crystal & case & theory & remark & result \\
\hline
methylated amorphous SiO2 (a model of SiOCH), with 2.8 Si-CH3 and 1.4 OH per nm² & inhibitor layer of phenol (bound by phenol → C6H5O* + H*, opening a bond of the surface), 1.45 nm² cell & rev-vdW-DF2//r²SCAN+rVV10 & r2SCAN+rVV10 missed its lab check on layers' densities and losses; one patch of a glass that a learned potential made; the slab may have a lower form; this layer may not form & reaction energy per added molecule from 0 to 0.7 per nm² -0.87 eV; reaction energy per added molecule from 0.7 to 1.4 per nm² -0.72 eV; reaction energy per added molecule from 1.4 to 2.1 per nm² -1.01 eV; reaction energy per added molecule from 2.1 to 2.8 per nm² -0.41 eV; reaction energy per added molecule from 2.8 to 3.4 per nm² -0.75 eV \\
clean TiN (100) facet & inhibitor layer of butylamine (bound by BuNH2 → C4H10N* + ½ H2), 1.78 nm² cell & optB88-vdW//r²SCAN+rVV10 & r2SCAN+rVV10 missed its lab check on layers' densities and losses & reaction energy per added molecule from 0 to 0.6 per nm² -0.91 eV; reaction energy per added molecule from 0.6 to 1.1 per nm² -0.95 eV; reaction energy per added molecule from 1.1 to 1.7 per nm² -1.17 eV; reaction energy per added molecule from 1.7 to 2.2 per nm² -1.09 eV; reaction energy per added molecule from 2.2 to 3.4 per nm² -1.06 eV; reaction energy per added molecule from 3.4 to 3.9 per nm² -1.11 eV \\
adsorbate-free Cu(111) surface & ordered monolayer of the phosphonic acid C11H25O3P (R-PO(OH)2 → RPO3H* + ½ H2, R = undecyl) & optB88-vdW on rev-vdW-DF2 geometries & not checked against measurements; a small difference, which magnifies errors & reaction energy ΔEr per molecule inserted into the monolayer (from 3.64 to 4.55 molecules/nm², negative if downhill) -2.8 eV; reaction energy ΔEr per molecule inserted into the monolayer (from 4.55 to 5.21 molecules/nm², negative if downhill) -2.7 eV \\
bare W(110) & ordered monolayer of the phosphonic acid C12H27O3P (R-PO(OH)2 → RPO3* + H2, R = dodecyl) & r²SCAN+rVV10 on rev-vdW-DF2 geometries & not checked against measurements; a small difference, which magnifies errors & reaction energy ΔEr per molecule inserted into the monolayer (from 3.54 to 4.04 molecules/nm², negative if downhill) -5.0 eV; reaction energy ΔEr per molecule inserted into the monolayer (from 4.04 to 4.72 molecules/nm², negative if downhill) -4.8 eV \\